Calculated properties

With r2SCAN+rVV10, we obtain for an unsupported 2-cation-layer (111) slab cleaved from ferroelectric o-Hf0.5Zr0.5O2 (Pca21) (polarization along c, alternating Hf and Zr planes, 4 O per 45 Å² cell on each surface replaced by 2 F each) (remark: not checked against measurements; includes the effect of the field from its faces' net charge; it may have no barrier to the lower form; only metastable) a surface excess stress per side of the slab, parallel to the 7.14 Å cell axis (negative if compressive) of -2.26 N/m, a half the slab's total excess 2D stress perpendicular to the 7.14 Å lattice vector (tensile positive) of -1.03 N/m and an unsigned excess shear stress τ per film face along the cell's 7.14 Å side of 0.32 N/m.